crystal	space group	functional	remark	result
Nb2ZnSr3O9	P-3m1, #164	r2SCAN	has imaginary modes	most imaginary phonon frequency -143 cm-1; highest phonon frequency 862 cm-1; highest longitudinal phonon frequency at gamma 849 cm-1
ZrAuF6	P-1, #2	r²SCAN+rVV10	has imaginary modes	most imaginary phonon frequency -26 cm-1; highest phonon frequency 653 cm-1; highest longitudinal phonon frequency at gamma 653 cm-1
Ag2Mn2TaS6	C2/m	r2SCAN	has imaginary modes	most imaginary phonon frequency -69 cm-1
LiHP2O6	C2/c, #15	r2SCAN	has imaginary modes	most imaginary phonon frequency -541 cm-1; highest phonon frequency 1454 cm-1; highest longitudinal phonon frequency at gamma 1454 cm-1
EuKPO4	Pnma, #62	r2SCAN	has imaginary modes	most imaginary phonon frequency -49 cm-1; highest phonon frequency 1097 cm-1; highest longitudinal phonon frequency at gamma 1094 cm-1
ScAgBaTe2Se	Cmcm, #63	r²SCAN+rVV10	has imaginary modes	most imaginary phonon frequency -14 cm-1; highest phonon frequency 237 cm-1; highest longitudinal phonon frequency at gamma 237 cm-1
NiCaO3	P6_3/mmc, #194	r²SCAN+U	has imaginary modes	most imaginary phonon frequency -113 cm-1; highest phonon frequency 714 cm-1
Rh3YO6	Cmmm, #65	r2SCAN	has imaginary modes	most imaginary phonon frequency -37 cm-1